* MoMn2Al5 in I4/mmm, -1.5% uniaxial strain along [100]: HSE06 magnetic moment 0.8 μB/atom